DFT results

## hexagonal NaPd3TlPb4 (P6/mmm, no. 191)
r2SCAN meta-GGA results
mean atomic volume: 25 A^3/atom

## rhombohedral ZnSi2C2 (R3m, no. 160)
r2SCAN meta-GGA results
mean atomic volume: 12 A^3/atom

## orthorhombic Nb2O3F3 (Cmm2, no. 35)
HSE06 hybrid DFT results
mean atomic volume: 15 A^3/atom

## Ni17O24 (P2/m)
r2SCAN+U results
mean atomic volume: 10 A^3/atom

## hexagonal Cu9Al3Ge (P63/m, no. 176)
r2SCAN meta-GGA results
mean atomic volume: 12 A^3/atom

## monoclinic BaLaThAu3Bi4 (Cc, no. 9)
r2SCAN meta-GGA results
mean atomic volume: 29 A^3/atom

## InSn2As2 (R-3m)
vdW-DF3-opt2 results
mean atomic volume: 26 A^3/atom

## cubic Be4B6O12S (I-43m, no. 217)
r2SCAN meta-GGA results
mean atomic volume: 8 A^3/atom

## NbTe3 (Cmcm)
r2SCAN+rVV10 results
mean atomic volume: 27 A^3/atom

## tetragonal Hf2TcB2 (P4/mbm, no. 127)
r2SCAN meta-GGA results
mean atomic volume: 13 A^3/atom

## cubic Na3BiSe3 (I-43m, no. 217)
r2SCAN+rVV10 results
mean atomic volume: 30 A^3/atom

## monoclinic Mo2SiSe2S4 (P21/m, no. 11)
r2SCAN+rVV10 results
mean atomic volume: 19 A^3/atom

## orthorhombic SrCu10O6 (Pnna, no. 52)
r2SCAN+U results
mean atomic volume: 14 A^3/atom

## hexagonal Ba5Sb3 (P63/mcm, no. 193)
r2SCAN+rVV10 results
mean atomic volume: 42 A^3/atom

## Ca2Ti2SnO8 (C2/m)
r2SCAN+rVV10 results
mean atomic volume: 13 A^3/atom

## monoclinic Ca3Sc2S5 (C2/m, no. 12)
r2SCAN+rVV10 results
mean atomic volume: 20 A^3/atom